{"compound": "NaLi2LaBi2", "space_group": "P-3m1", "method": "sX-LDA", "remark": "doubtful: the gap is so narrow that the bands may be crossed or inverted", "calculated band gap [eV]": 0.10}
{"compound": "SrScIr4", "space_group": "F-43m", "method": "DFT (r2SCAN)", "lowest optical phonon at the zone centre (negative if imaginary) [cm⁻¹]": 58.44}